Calculated properties

With ωB97X-D3(BJ), we obtain for the complex of InClF2 with TiCl3F formed when InF3 and TiCl4 exchange ligands in the gas phase (2S+1 = 1) a Ti-F bond distance (bond that forms during the reaction) of 1.73 Å and a Ti-F Mayer bond order (bond formed by the reaction) of 1.08.